First-principles data

Compound & Space group & Functional & G [GPa] & Modulus of elasticity [GPa] \\
\hline
Li₉MgIrPd₇In₆ & P2, monoclinic & r2SCAN+rVV10 & 25 & 69 \\
Na₂Ca(O₂)₂ & C2/c, monoclinic & r²SCAN & 24 & 63 \\
Nb₄N₅ & I4/m, tetragonal & r²SCAN & 171 & 429 \\
Bi6CuZr6S19Cl5 & Pmn21 & r2SCAN+rVV10 & 14 & 36 \\
CsTeOF₅ & P1, triclinic & r²SCAN & 6 & 16 \\
CaPb₂MgTe₂O₁₂ & P-3, trigonal & r2SCAN+rVV10 & 55 & 141 \\
SrThBi₂ & R-3m, rhombohedral & r2SCAN+rVV10 & 29 & 72 \\
Tb₃Pd₃Ga₈ & Imm2, orthorhombic & r²SCAN & 40 & 107 \\
Ti3N4 & R-3m & r²SCAN & 83 & 219 \\
CuHg₂Be₂GaTe₆ & P2₁, monoclinic & r2SCAN+rVV10 & 25 & 64 \\
Rb₂NaLiYb₄I₁₂ & C2/m, monoclinic & r2SCAN+rVV10 & 7 & 17 \\
NdTa₂O₆F & Imma, orthorhombic & r2SCAN+rVV10 & 99 & 245 \\
NdCuO₃ & Pbcm, orthorhombic & r²SCAN & 62 & 161 \\
Ta₂Si & I4/mcm, tetragonal & r2SCAN+rVV10 & 127 & 322 \\
Sm3BeAlO7 & P63 & r²SCAN & 74 & 185 \\
Fe5AsTe3 & P4mm & r²SCAN & 29 & 72 \\